First-principles data

- HfY2Zn12Zr in P-6m2: r2SCAN ρ_calc 7.555 g/cc, mean NN distance 2.726 Å, a-axis lattice constant 6.005 Å, cell parameter along the c axis 8.672 Å, Zr–neighbour distance averaged over the 12 closest atoms 2.930 Å, Hf–neighbour distance averaged over the 12 closest atoms 2.917 Å
- Au2CoMn2NNi3 in Fmm2: PBEsol ρ_calc 11.87 g/cc, mean NN distance 2.077 Å, a-axis lattice constant 7.370 Å, b 7.626 Å, cell parameter along the c axis 7.496 Å, average distance from Ni to the nearest atom 1.945 Å
- Cu4InPb5Ti6 in Amm2: r2SCAN ρ_calc 9.484 g/cc, mean NN distance 2.733 Å, a-axis lattice constant 6.250 Å, b 12.88 Å, cell parameter along the c axis 7.363 Å, In–neighbour distance averaged over the 12 closest atoms 3.019 Å
- AsBiPSbSc4 in Imma: r2SCAN ρ_calc 5.590 g/cc, mean NN distance 2.772 Å, a-axis lattice constant 7.970 Å, b 11.36 Å, cell parameter along the c axis 8.095 Å, Bi–neighbour distance averaged over the 6 closest atoms 2.977 Å
- S2Se2SiSn in P-1: HSE06+D3 ρ_calc 4.463 g/cc, mean NN distance 2.433 Å, Si–neighbour distance averaged over the 6 closest atoms 2.404 Å
- Nb2O6Sr in Pbam: r2SCAN ρ_calc 5.097 g/cc, mean NN distance 1.972 Å, a-axis lattice constant 5.871 Å, b 10.65 Å, cell parameter along the c axis 3.848 Å, Sr–neighbour distance averaged over the 10 closest atoms 2.761 Å [measured: Nb2O6Sr (monoclinic, P21/c): density 5.11 g/cm³ (298 K)]
- CuSc6Se2 in P-62m: r2SCAN ρ_calc 4.566 g/cc, mean NN distance 2.783 Å, a-axis lattice constant 7.492 Å, cell parameter along the c axis 3.674 Å, Se–neighbour distance averaged over the 9 closest atoms 2.905 Å
- HfS2Se2Te2Zr2 in Cm: r²SCAN+D3(BJ) ρ_calc 5.821 g/cc, mean NN distance 2.649 Å, a-axis lattice constant 14.40 Å, b 3.772 Å, cell parameter along the c axis 9.211 Å, angle β between the conventional lattice vectors a and c 107.2 °
- In3GaAl8As12 in Cm: r2SCAN ρ_calc 4.389 g/cc, mean NN distance 2.474 Å, a-axis lattice constant 13.55 Å, b 12.26 Å, cell parameter along the c axis 7.072 Å, angle β between the conventional lattice vectors a and c 100.1 °
- Ir4Pd5 in I4/mmm: r2SCAN ρ_calc 16.56 g/cc, mean NN distance 2.710 Å, a-axis lattice constant 8.207 Å, cell parameter along the c axis 3.874 Å, Pd–neighbour distance averaged over the 12 closest atoms 2.741 Å
- AgAl2Co in Cmme: r2SCAN ρ_calc 6.680 g/cc, mean NN distance 2.498 Å, a-axis lattice constant 5.211 Å, b 8.030 Å, cell parameter along the c axis 5.246 Å, Ag–neighbour distance averaged over the 8 closest atoms 2.619 Å
- Ca2CdMgP4Sr2 in Cm: r2SCAN ρ_calc 3.425 g/cc, mean NN distance 2.748 Å, a-axis lattice constant 16.70 Å, b 4.274 Å, cell parameter along the c axis 7.012 Å, angle β between the conventional lattice vectors a and c 90.17 °
- CsRbLiDyBr6 in Pmmm: PBEsol ρ_calc 4.411 g/cc, mean NN distance 2.946 Å, a-axis lattice constant 5.537 Å, b 7.661 Å, cell parameter along the c axis 7.698 Å, Rb–neighbour distance averaged over the 12 closest atoms 3.856 Å
- GaLiSSe in I212121: HSE06 ρ_calc 3.606 g/cc, mean NN distance 2.362 Å, a-axis lattice constant 5.649 Å, b 5.781 Å, cell parameter along the c axis 10.59 Å, S–neighbour distance averaged over the 4 closest atoms 2.373 Å
- As6SSeSn8 in Immm: r2SCAN ρ_calc 6.485 g/cc, mean NN distance 2.864 Å, a-axis lattice constant 8.156 Å, b 8.166 Å, cell parameter along the c axis 11.61 Å, S–neighbour distance averaged over the 6 closest atoms 2.917 Å
- Bi2InO4Sc3 in Amm2: r2SCAN ρ_calc 6.818 g/cc, mean NN distance 2.319 Å, a-axis lattice constant 5.225 Å, b 5.220 Å, cell parameter along the c axis 13.07 Å, Sc–neighbour distance averaged over the 4 closest atoms 2.057 Å
- CoFe10Pd in C2/m: r2SCAN ρ_calc 8.302 g/cc, mean NN distance 2.465 Å, a-axis lattice constant 8.243 Å, b 5.750 Å, cell parameter along the c axis 6.449 Å, angle β between the conventional lattice vectors a and c 108.7 °
- CsCl-type YZn: r2SCAN ρ_calc 5.660 g/cc, mean NN distance 3.086 Å, Zn–neighbour distance averaged over the 8 closest atoms 3.086 Å
- Au3CuLi16 in I4/m: r2SCAN ρ_calc 3.979 g/cc, mean NN distance 2.711 Å, a-axis lattice constant 8.781 Å, cell parameter along the c axis 8.285 Å, Au–neighbour distance averaged over the 12 closest atoms 2.795 Å, Cu–neighbour distance averaged over the 12 closest atoms 2.805 Å
- Al5FeGaY2 in I4mm: PBEsol ρ_calc 4.556 g/cc, mean NN distance 2.510 Å, a-axis lattice constant 6.084 Å, cell parameter along the c axis 8.633 Å, Ga–neighbour distance averaged over the 5 closest atoms 2.658 Å, Al–neighbour distance averaged over the 5 closest atoms 2.680 Å
- BrIK in C2/m: PBEsol ρ_calc 3.020 g/cc, mean NN distance 3.028 Å, a-axis lattice constant 9.090 Å, b 5.071 Å, cell parameter along the c axis 12.44 Å, average distance from Br to the nearest atom 2.707 Å
- Cr2MoN6W2Zr in P312: PBEsol ρ_calc 10.62 g/cc, mean NN distance 2.132 Å, a-axis lattice constant 4.910 Å, cell parameter along the c axis 5.563 Å, Mo–neighbour distance averaged over the 6 closest atoms 2.119 Å, Cr–neighbour distance averaged over the 6 closest atoms 2.155 Å
- Cu2MgS4Ti in I-4: r2SCAN ρ_calc 3.475 g/cc, mean NN distance 2.314 Å, a-axis lattice constant 5.375 Å, cell parameter along the c axis 10.83 Å, Cu–neighbour distance averaged over the 4 closest atoms 2.306 Å
- Ti2NbCo8Al in Fmmm: PBEsol ρ_calc 8.242 g/cc, mean NN distance 2.466 Å, a-axis lattice constant 6.884 Å, b 7.276 Å, cell parameter along the c axis 22.11 Å, Ti–neighbour distance averaged over the 12 closest atoms 2.529 Å
- BGePSi in P-4: r2SCAN ρ_calc 3.710 g/cc, mean NN distance 2.112 Å, a-axis lattice constant 5.046 Å, cell parameter along the c axis 10.02 Å, P–neighbour distance averaged over the 4 closest atoms 2.329 Å
- BaCuScSe3 in Cmcm: r2SCAN ρ_calc 5.523 g/cc, mean NN distance 2.616 Å, a-axis lattice constant 4.066 Å, b 13.92 Å, cell parameter along the c axis 10.26 Å, average distance from Se to the nearest atom 2.433 Å
- LaY2In3Se6 in C2/m: r2SCAN ρ_calc 5.289 g/cc, mean NN distance 2.983 Å, a-axis lattice constant 7.316 Å, b 12.66 Å, cell parameter along the c axis 8.070 Å, angle β between the conventional lattice vectors a and c 107.5 °
- MgZnCdHgTe4 in I-4: PBEsol ρ_calc 5.849 g/cc, mean NN distance 2.700 Å, a-axis lattice constant 6.371 Å, cell parameter along the c axis 12.77 Å, Cd–neighbour distance averaged over the 4 closest atoms 2.806 Å, Zn–neighbour distance averaged over the 4 closest atoms 2.637 Å
- BaSbO3 in C2/m: r2SCAN ρ_calc 6.704 g/cc, mean NN distance 2.197 Å, a-axis lattice constant 10.37 Å, b 5.987 Å, cell parameter along the c axis 6.005 Å, angle β between the conventional lattice vectors a and c 125.3 °
- Y3ScSb3Te in Amm2: r2SCAN ρ_calc 5.801 g/cc, mean NN distance 3.016 Å, a-axis lattice constant 4.336 Å, b 12.24 Å, cell parameter along the c axis 8.677 Å, Sc–neighbour distance averaged over the 6 closest atoms 3.010 Å
- AlAuTiZn in P2/m: r2SCAN ρ_calc 8.984 g/cc, mean NN distance 2.787 Å, Al–neighbour distance averaged over the 12 closest atoms 2.804 Å
- NiTa3V2 in Cmmm: r2SCAN ρ_calc 12.81 g/cc, mean NN distance 2.650 Å, a-axis lattice constant 4.505 Å, b 12.82 Å, cell parameter along the c axis 3.155 Å, V–neighbour distance averaged over the 8 closest atoms 2.702 Å